According to rev-vdW-DF2, the band of the O-H stretch of OH bonded to Hf and Si (one mode per cell) at the reacting site after the step La-O-H* + HfCl4 → La-O-HfCl3* + HCl (earlier: LaCp3 binds at O-H and loses Cp as CpH, then H2O replaces the grafted group's Cp with OH, releasing CpH (twice)) on α-cristobalite SiO2(101) surface with 4.9 single silanol groups per nm² (cell covering 1.6 square nanometres) (remark: the product may have lower forms) has a mean length of the bonds involved in the stretch of 0.984 Å.